Simulation summary

At the PET-MAD-S 1.6 (machine-learned potential) level, a P substitutional on C (site 6 of 6) in GeSi3C3Sn (#1) (1 in 12) shows an energy of substitution of -0.12 eV.